DFT results

formula  symmetry  system  functional  remark  result
reaction MoCp2* → Mo(Cp)* + (Cp)* on Si-terminated hexagonal MoSi2(10-11)  -  -  rev-vdW-DF2  this method puts whole depositions too far uphill; the surface itself rearranges  ΔE of reaction with adsorbates at infinite separation 0.09 eV
monolayer of MoS2, then modified (S replaced by O: 0.7 per nm²)  -  recoil ejection of Mo from the surface, kick along the outward normal to the Mo atom, which has 5 Mo-S and 1 Mo-O bonds to the surface and lies 1.63 Å below the highest atom, 1.40 nm² cell at 0 K  DFT-r2SCAN  not checked against measurements  unrelaxed removal energy of neutral Mo (all atoms fixed) 13.77 eV
ZnTe  F$\bar{4}$3m  Bi$_\text{Zn}$  r2SCAN+rVV10 with HSE06 band edges  spin-orbit coupling matters here, and is left out  transition level ε(0/+) measured from the VBM 1.50 eV; transition level ε(0/+) measured down from the CBM 0.82 eV; transition level ε(-/0) measured from the VBM 1.84 eV; transition level ε(-/0) measured down from the CBM 0.48 eV
ligand exchange Rh(hfac)(CO)$_{2}$ + AlH(CH$_{3}$)$_{2}$ → RhH(CO)$_{2}$ + Al(hfac)(CH$_{3}$)$_{2}$ in the gas phase  -  hfac: hexafluoroacetylacetonate  ωB97X-D3(BJ)  -  reacting Rh-O bond length in reactant 1 2.05 angstrom; Mayer bond order of the first reactant's reacting rhodium–oxygen bond 0.74; Hirshfeld charge of Rh in the first reactant 0.25 e; R_Al–H (reacting bond in reactant 2) 1.59 angstrom; MBO(Al–H) for the reacting bond in the second reactant 0.94; Hirshfeld charge on Al in the second reactant 0.55 e
Ga-Zn-O in the amorphous phase (Ga:Zn at. ratio 1:5)  -  Zn atom (bonded to 4 O; 3.64 Å from the defect) at interstitial H (charge +1; as a hydroxyl; nearest metals Zn at 2.3 Å, Zn at 2.5 Å, Zn at 2.5 Å, Zn at 2.6 Å and Zn at 2.7 Å)  HSE06 on r2SCAN geometries  such values missed their lab check; a learned potential made the glass; the sign means little, as η is near 1  ⁶⁷Zn C_Q -16.7 MHz
bare cubic TaN(100), distorted  -  etch step Cl2(g) → 2 Cl (each on 1 Ta) (Cl2 breaking its Cl-Cl bond), 1.54 nm^2 surface supercell  rev-vdW-DF2//r2SCAN+rVV10  not checked against measurements; its electronic state is in doubt; the ideal slab's distortion is peculiar to this cell  product energy with respect to the separated reactants -5.41 eV
ZrN  Fm-3m  Br migration by the interstitial mechanism, at rest Br takes a site of N and pushes that atom out, under 1 bar of Br2, as if the solution stayed dilute and no compound formed  r2SCAN+rVV10 + harmonic transition-state theory on rescaled r2SCAN geometries and vibrations  not checked against measurements; the small cell strains the interstitial, raising its energy; the small cell strains the saddle, raising its energy  log₁₀[Φ/(atoms m⁻¹ s⁻¹)] at 100 °C -140.5; log₁₀[Φ/(atoms m⁻¹ s⁻¹)] at 400 °C -70.2; log₁₀[Φ/(atoms m⁻¹ s⁻¹)] at 800 °C -37.6
zinc-blende AlAs  -  V$_\text{As}$-V$_\text{Al}$ pair, charge 0, atom: Al with 3 As at 2.39 to 2.41 Å, 3.0 Å from the defect  PBEsol ΔSCF on r2SCAN geometries  such values missed their lab check, which had only other elements; one k-point can split like atoms by about 0.3 eV; less sure, as charge may have moved towards the hole  Al 2p core-level shift relative to the perfect crystal 0.61 eV
TS3, Ge-Si scission of GeH(OH)$_{2}$-SiH$_{3}$ (SiGe cluster) by OH⁻ + N(CH$_{3}$)$_{4}$⁺, aqueous  -  3 further explicit waters, etchant at 1 mol/L, its parts already together, associative path; at this point: H transfer  ωB97M-V/SMD//B3LYP-D4  -  IAO charge on the central Ge atom 1.45 e; net atomic charge of the leaving Si from IAO population analysis -0.03 e
missing oxygen atom in amorphous In-Ga-Sn oxide with In, Ga and Sn in the atomic ratio 1:1:1  -  -  HSE06 (relaxed in HSE06)  a learned potential made the glass; not checked against measurements  σ(E$_{m}$,min) over sites, single vacancy hop, q = +2 0.39 eV
hydroxylated ($\bar{1}$11) face of monoclinic-phase HfO$_{2}$ with singly coordinated OH at 2.3 nm⁻² and bridging OH at 2.3 nm⁻²  -  band of the torsion of OH bonded to Hf (mixed with the Hf-O stretch of OH bonded to Hf; one mode per cell) at the reacting site before the step O-H* + InMe3 → O-InMe2* + CH4, supercell cross-section 1.3 nm²  DFT-PBEsol  not checked against measurements  per-cell infrared absorption intensity for light polarized normal to the surface 39 km/mol
alpha-AlF$_{3}$ (01$\bar{1}$2), 6-fold coordinated site  -  ligand transfer F* + In(CH3)3 → CH3* + InF(CH3)2, which hands CH3 to a top Al atom (originally bonded to 6 F), 1.92 nm^2 surface supercell  r2SCAN+rVV10  -  q$_{TS}$(Al) of the reacting atom (Bader) 2.64 e; q$_{TS}$(F) of the reacting atom (Bader) -0.87 e; q$_{TS}$(In) of the reacting atom (Bader) 1.38 e; q$_{TS}$(C) of the reacting atom (Bader) -0.60 e
amorphous In-Ga-Zn-O (In:Ga:Zn = 1:3:2)  -  Zn atom (with a share of the trapped electrons; neighbours O at 1.94, 1.99 and 2.08 Å; nearest metal Zn at 2.43 Å; 4.3 Å from the defect) at an O vacancy holding one H (charge -1; as H on metal; the missing O was bonded to 2 Ga and 2 Zn; nearest metals Ga at 1.8 Å, Zn at 2.2 Å, Ga at 2.4 Å, Zn at 3.3 Å and Ga at 3.6 Å)  HSE06 ΔSCF on r2SCAN geometries  not checked against measurements; a learned potential made the glass; metals trap two of the electrons, and in HSE06 such forms are almost never as stable as charge +1; without the cell's charged background, about 0.2 eV higher per unit of positive charge  Zn 2p binding energy relative to the average for zinc in the defect-free film -0.34 eV
Ta2N  P-31m  Ar trapped at a vacancy of Ta, Ar next to 4 N and 5 Ta  DFT-r2SCAN  not checked against measurements; the lowest interstitial has a host atom off its site, which may take a high barrier to reach; in the undisturbed crystal it would dissolve less, bind to vacancies more strongly and perhaps move faster  E$_{b}$ of interstitial Ar to the vacancy (no ZPE, E$_{b}$ > 0 for attraction) 6.38 eV; vacancy trapping energy of interstitial argon with zero-point correction (positive when trapping is favorable) 6.38 eV
amorphous In-Ga-Zn-O (In:Ga:Zn = 1:3:6)  -  O atom (bonded to 1 In and 3 Zn; 2.85 Å from the defect) at an O vacancy with one H 3.7 Å away (charge -1; as H on metal; the missing O was bonded to 1 Ga and 3 Zn; the metals nearest to the vacant site are Ga at 1.3 Å, Ga at 1.7 Å, Zn at 2.3 Å, Zn at 3.3 Å and Zn at 3.4 Å)  LAK on r2SCAN geometries  such values missed their lab check; a learned potential made the glass; metals trap two of the electrons, and in HSE06 such forms are almost never as stable as charge +1  ¹⁷O quadrupole coupling constant (C_Q) -2.10 MHz
N3≡Ga• dangling bond near the Si$_{3}$N$_{4}$/GaN(1$\bar{1}$00) interface  -  z = 0.6 Å into GaN, with z = 0 at interface 1  DFT-HSE06  one site in one model  total spin magnetic moment (q = +1) 0.00 μB; d(Ga–N), shortest bond of the Ga atom, q = +1 1.887 angstrom; IAO charge on the gallium atom (q = +1) 0.91 e
bilayer van der Waals heterostructure of MgCl$_{2}$ on PtS$_{2}$ with parallel AbC BcA stacking  -  stacking listed bottom to top, anions in uppercase, layers strained to a common in-plane lattice constant  r2SCAN+rVV10  not checked against measurements  valence band maximum with respect to the top-side vacuum level, at 0.25 of the Γ→K distance -6.533 eV; fraction of the VBM state localized on layer 1 from the bottom 98 %; fraction of the VBM state localized on layer 2 from the bottom 2 %; conduction band edge position E$_{c}$ relative to the upper vacuum level, at 0.46 of the way from the zone center to M -4.539 eV; fraction of the CBM probability density in layer 1 from the bottom 99 %; fraction of the CBM probability density in layer 2 from the bottom 1 %
amorphous HfO$_{2}$ film on amorphous In$_{2}$O$_{3}$  -  O vacancy with added S (charge +2; 2.6 Å into the amorphous HfO2 from the interface; nearest its centre are S at 0.0 Å, O at 1.6 Å and In at 2.7 Å) in a stack  PBEsol on HSE06 geometries  atoms' shifts narrowly missed their lab check; one small model of the interface; includes a wider rearrangement of the stack  defect-induced O 1s core-level binding energy shift (initial-state approximation, single atom at 2.9 Å from the defect centre, higher-valued of 2 groups there) 0.25 eV; initial-state O 1s BE shift due to the defect for the atom with the 3rd highest of 3 distinct values 3.1 Å from its center -0.20 eV; initial-state ΔBE(O 1s) due to the defect (single atom, 2nd highest ΔBE of 3 site types 3.1 Å from defect center) 0.19 eV; defect-induced O 1s BE shift without final-state effects (one atom 3.1 Å from the defect center, maximum signed value of the 3 site types there) 0.35 eV; defect-induced O 1s core-level binding energy shift (initial-state approximation, single atom at 3.2 Å from the defect centre, lower-valued of 2 groups there) 0.26 eV; defect-induced O 1s core-level binding energy shift (initial-state approximation, single atom at 3.2 Å from the defect centre, higher-valued of 2 groups there) 0.35 eV
4H-SiC  -  Ti$_\text{Si}$-Cl$_\text{C}$ pair, 4H polytype, charge +2, spin 1/2, on the quasi-cubic site of C and the quasi-cubic site of Si, about Cs symmetry, nucleus: C with 4 Si at 1.86 to 1.89 Å, 4.02 Å from the atom with the most spin, mean of 2 alike  DFT-HSE06  -  smallest-magnitude principal value of the ¹³C hyperfine tensor 11.7 MHz; A(¹³C) principal value (second largest in magnitude) 11.9 MHz; largest-magnitude principal value of the ¹³C hyperfine tensor 14.8 MHz; core-polarization contribution to the ¹³C isotropic hyperfine coupling constant -0.65 MHz
bilayer of GaSe-type GaInS2 (S-In-Ga-S from the bottom) on ZrS2 in AbC AccA stacking  -  stacking listed bottom to top, anions in uppercase, layers strained to a common in-plane lattice constant  r2SCAN+rVV10  not checked against measurements  vdW gap d$_{vdW}$ (atomic plane to atomic plane) 3.042 angstrom; electrostatic potential of the top vacuum region relative to the bottom one 419.7 mV; rigid-layer shear mode frequency 17.2 cm⁻¹; rigid-layer LBM frequency 34.5 cm⁻¹; electron transfer from the bottom layer to the top layer -0.07 ×10¹² cm⁻²
amorphous Ga-Zn oxide (Ga:Zn = 1:2)  -  O atom (neighbours Ga at 1.84 Å (which has 4 O), Zn at 1.92 Å (4 O), Zn at 2.15 Å (4 O), Zn at 2.32 Å (4 O); 2.53 Å from the defect) at an O vacancy holding one H (charge +1; as H on metal; the missing O was bonded to 4 Zn; nearest metals Zn at 1.7 Å, Zn at 2.0 Å, Zn at 2.2 Å, Zn at 2.7 Å and Zn at 3.2 Å)  DFT-r2SCAN  not checked against measurements; a learned potential made the glass; without the cell's charged background, about 0.2 eV higher per unit of positive charge; with the core hole its sign may differ  initial-state ΔBE(O 1s) vs. the O mean in the defect-free film 0.02 eV; change in the atom's initial-state O 1s binding energy on introducing the defect 0.32 eV
O/Ir(111) at θ = 1/4 ML, fcc hollow sites, (2×2)  -  band of the C-C stretch of CH bonded to two C and Ru (mixed with the bend of CH bonded to two C and Ru; the 2nd highest in wavenumber of 4 such; 5 modes per cell) at the reacting site after the step Ru(EtCp)2 → C14H17Ru* + H* (Ru(EtCp)2 dissociates at a C-H bond of an ethyl's CH3), supercell cross-section 1.0 nm²  r2SCAN+rVV10  such values missed their lab check in r2SCAN+rVV10; the product may have lower forms  lowest harmonic frequency in the band 1365 cm⁻¹; harmonic vibrational frequency of the band's highest mode 1412 cm⁻¹
decomposition of adsorbed Ru(CH$_{2}$CHCHCH$_{2}$)(CO)$_{3}$ to adsorbed Ru(CO)$_{3}$ and CH$_{2}$CHCHCH$_{2}$ over the ruthenium (0001) surface with 1.9 preadsorbed CH$_{2}$CHCHCH$_{2}$ per square nanometer  -  cell cross-section 1.59 nm^2  harmonic transition-state theory on optB88-vdW//rev-vdW-DF2  the same calculation in rev-vdW-DF2 missed its lab check on clean surfaces' barriers; may be too fast, as any rise to the separated fragments isn't counted  log10 of the reactive sticking coefficient at 300 °C, neglecting site blocking by the layer 0.0
the reaction OH* → H* + O* on Si/Ti-terminated C54-TiSi2(131) (axes a < b < c)  -  -  r2SCAN+rVV10//rev-vdW-DF2  the same calculation in rev-vdW-DF2 missed its lab check; the surface itself rearranges  activation barrier relative to the adsorbed reactant 0.90 eV
diamond cubic Si  Fd-3m  interstitial Na, charge +1, Td symmetry, local vibrational mode: the only one, mostly of atoms other than the defect's Na, 3-fold degenerate  DFT-r2SCAN  may depend on the cell's size and k-points  fraction of the mode's kinetic energy localized on the defect's Na atom 0.05; modal KE fraction (nearby Si, 3rd highest value of 4) 0.04; normalized kinetic energy distribution (KED) weight of the Si atom contributing 4th most to the mode out of 4 nearby 0.04
the gas-phase oxidative addition Ir(Me-amd)(CO)2 + SiH2Cl2 → Ir(Me-amd)(SiH2Cl)Cl(CO)2  -  Me-amd: N,N'-dimethylacetamidinate  PW6B95-D3(BJ)//ωB97X-D3(BJ)  the same calculation in ωB97M-V missed its lab check on activation energies  H(TS) − H(separated reactants) at 298 K on the singlet (S = 0) surface 66.6 kJ mol⁻¹
polar Pca2₁ ZrO$_{2}$ containing Al on 12.5% of cation sites together with compensating O-site vacancies on 3.12% of O sites  -  on a (111) polar-phase template at 0% epitaxial strain, in its own energetically favored orientation, one Zr$_{28}$Al$_{4}$O$_{62}$ quasirandom configuration  HSE06 on r2SCAN+rVV10 geometries  not checked against measurements; the best-oriented polar phase is strongly distorted  calculated bandgap energy (counting any defect levels) 5.34 eV
GaAl$_{3}$P$_{4}$  P$\bar{4}$3m  Mg$_\text{i}$, alloy with ordered site occupancies  r2SCAN with HSE06 band edges  a lower state may be missing  transition level ε(0/2+) measured from the VBM 1.82 eV; transition level ε(0/2+) measured down from the CBM 0.49 eV
hexagonal La2O3  P-3m1  N on O's site, net spin 1 μB at charge +4 and 2 μB at charge +3, in a metastable form at charge +4  DD-r2SCAN  may be a broken-symmetry spin state; one charge is never the lowest (negative U); such values missed their lab check  reorganisation energy λ for q = +4, starting at the q = +3 equilibrium geometry 1.02 eV; dimensionless Huang–Rhys coupling constant S for the defect relaxing in charge state +4 from its charge +3 geometry 37; effective mode energy in charge state +4, one-dimensional +4/+3 configuration coordinate 22 meV; reorganisation energy λ for q = +3, starting at the q = +4 equilibrium geometry 1.11 eV; dimensionless Huang–Rhys coupling constant S for the defect relaxing in charge state +3 from its charge +4 geometry 40; effective mode energy in charge state +3, one-dimensional +4/+3 configuration coordinate 23 meV
α-cristobalite SiO$_{2}$(101) surface with 4.9 single silanol groups per nm²  -  band of the torsion of OH bonded to Si (one mode per cell) at the reacting site after the step O-SiMe3* + SiH(NMe2)3 → O-SiH(NMe2)2* + SiMe3(NMe2) (earlier: SiMe3(NMe2) binds at O-H and loses NMe2 as HNMe2), supercell cross-section 1.6 nm²  r2SCAN+rVV10  the product may have lower forms  proportion of the band due to the named motion 48 %
Be-substituted cubic BN (F-43m) ([Be] = 1.3×10²¹ cm⁻³, 1.56% of B sites)  -  non-SOC calculation, ordered array of neutral impurities, host at its undoped r2SCAN lattice constants  DFT-r2SCAN  not checked against measurements  change in VBM energy due to doping, with the host atom cores as reference 0.098 eV; valence-band-edge spectral weight after doping 94 %; Be share of the VB edge 1.5 %; E$_{C}$(doped) − E$_{C}$(undoped) with the host cores aligned 0.059 eV; spectral weight retained by the conduction band edge 99 %; Be contribution to the conduction band minimum 0.6 %
zinc-blende GaAs  F-43m  O on As's site next to Si on As's site, charge 0, Cs symmetry, local vibrational mode: the 5th highest of 6, mainly a stretch of Ga-Si  DFT-r2SCAN  -  fraction of the mode's kinetic energy localized on the defect's Si atom 0.72; mode KE fraction on one Ga (2.40 Å from defect Si) 0.14; mode KE fraction on one Ga (2.34 Å from defect Si) 0.09; angle between ⟨110⟩ and the displacement of the defect Si atom 16 deg